DFT results

* wurtzite Zn0.67Mg0.33O with 2.08% of the anions replaced by Se, stress-free, one quasi-random Zn32Mg16O47Se cell, single domain: LDA (remark: not checked against measurements) elastic modulus C11 209 GPa, elastic modulus C12 125 GPa, elastic modulus C13 111 GPa, elastic modulus C33 200 GPa, elastic modulus C44 42 GPa
* GaMe3 adsorbed on amorphous Al2O3 with 7.2 F per nm², coverage 0.90 per nm², intact: rev-vdW-DF2//r²SCAN+rVV10 (remark: not checked against measurements; one small patch, and a learned potential made the glass; the surface is metastable, as it has a lower form; at best metastable, as a reacted form is lower in r2SCAN+rVV10; a bond of the surface opens) adsorption energy E_ads (negative = exothermic) -0.82 eV
* gas-phase reaction Al(iPrCp)3 → Al(iPrCp)2 + iPrCp: PBE0-D3(BJ) shortest Al–C bond distance to the departing ligand in the reactant 2.025 Å, maximum Al-C distance to the leaving ligand in the reactant 3.446 Å, total WMBO to the leaving ligand 0.83, relaxed stretching force constant of the bond being broken 160 N/m, QTAIM charge of the leaving ligand in the reactant -0.75 e, electronic dissociation energy to unrelaxed fragments 341 kJ/mol
* wurtzite-type AlN with magnesium substituted on 25% and tantalum on 12.5% of the cation sites, (0001) film at -3% biaxial strain, one quasi-random Al30Mg12Ta6N48 cell: r2SCAN (remark: the same calculation in r2SCAN+rVV10 missed its lab check) basal-plane high-frequency permittivity ε_∞,11, 3 ∥ c 4.72, ε_∞,∥ 5.06